{"compound": "aqueous acidic Si–N hydrolysis in a silicon nitride cluster model (ring SiF2NH(SiH2NH), site SiF2-NH, acid H3O⁺)", "system": "direct reaction in 1 M etchant without forming an adduct, 3 extra explicit solvent waters", "method": "ωB97M-V/C-PCM//B3LYP-D4", "remark": "this method missed its lab check; the change with temperature is unreliable; rough, as its top isn't a saddle; ωB97M-V's Si-N barriers are far below those from measured etch rates", "log10 of the per-bond transition state theory rate in s⁻¹ at 80 °C in 1 M etchant": 5.5, "log10 of the per-bond transition state theory rate in s⁻¹ at 160 °C in 1 M etchant": 5.1}
{"compound": "single Ti atom adsorbed at the B step edge (triangular microfacet) of Ru(0001)", "method": "r2SCAN+rVV10", "remark": "the program warned about an electronic state; the slab's magnetism may be an artefact", "adatom energy at the step bottom relative to the terrace [eV]": -0.541}